Computed values

Pu₂AlSi₂ (plutonium aluminum silicide) (Immm)
functional: Meep, on r2SCAN
wire-grid polarizer extinction ratio at 248 nm: 31.4 dB
WGP transmittance at 248 nm: 46 %

SrZnBi2 (I4/mmm), gap: HSE06, wavelength: 248, period: 100, width: 30, height: 150
functional: an index that was given by hand
remark: with an index that was given by hand
wire-grid polarizer extinction ratio at 248 nm: 18.8 dB
WGP transmittance at 248 nm: 50 %
optical constant n of the film at a wavelength of 248 nm: 0.89
film extinction coefficient at 248 nm: 2.52